Computed values

Calculations on InBi9Sb2 [P-3m1] with r2SCAN+rVV10, from the optical spectrum yield a free-carrier plasma frequency ω_p of 7.07 eV.